| compound | symmetry | system | method | theoretical VBM–CBM gap [eV] |
|---|---|---|---|---|
| BaAu2P4 | Fddd | - | N12-SX | 0.88 |
| LaScRhSi2 | I-4m2 | (100) surface, 8.3 Å film | HSE06 | 0.00 |